Computed values

Task: estimate the DFT-HSE06 result for orthorhombic CoFeGe4 (space group Cmmm).
Answer: net magnetic moment μ 0.27 μB/atom

Task: estimate the DFT-r2SCAN result for a (100) slab of tetragonal Mn2BaC2 (space group I4/mmm) (slab thickness = 8.9 Å).
Answer: net magnetic moment μ 0.69 μB/atom

Task: estimate the DFT-r2SCAN result for a (11-20) slab of rhombohedral Al5CuCo (space group R3m) (slab thickness = 7.0 Å).
Answer: net magnetic moment μ 0.20 μB/atom

Q: What does HISS give for a (100) film of HfTiC2 (about 10 Å thick ({110} on the underlying cubic axes), with Cr for the outermost Ti)?
A: The net magnetic moment μ is 0.16 μB/atom.

Task: estimate the HLE16 result for rhombohedral RuCuLiBr6 (space group R3).
Answer: net magnetic moment μ 0.22 μB/atom

Q: What does optB88-vdW give for hexagonal Al3NiTi2 (space group P63/mmc) (remark: doubtful)?
A: The net magnetic moment μ is 0.24 μB/atom.

Q: What does DFT-PBEsol give for a (11-20) slab of hexagonal Cu3Co (space group P-6m2) (slab thickness = 3.7 Å)?
A: The net magnetic moment μ is 0.44 μB/atom.

Q: What does WC give for a (110) slab of cubic GaAu2Mn (space group Fm-3m) (slab thickness = 8.9 Å)?
A: The net magnetic moment μ is 1.07 μB/atom.

Task: estimate the DFT-HSE06 result for the (10-10) surface of Y6FeSn2 (space group P-62m) (7.0 Å film).
Answer: net magnetic moment μ 0.04 μB/atom

Task: estimate the TM result for a (0001) slab of hexagonal Al3Cr (space group P63/mmc) (slab thickness = 9.1 Å).
Answer: net magnetic moment μ 0.55 μB/atom

Q: What does DFT-r2SCAN give for a (11-20) slab of rhombohedral NiPt3 (space group R-3m) (slab thickness = 8.2 Å)?
A: The net magnetic moment μ is 0.55 μB/atom.

Task: estimate the r2SCAN+SOC result for U2Ni2Sn (space group P4/mbm).
Answer: net magnetic moment μ 0.41 μB/atom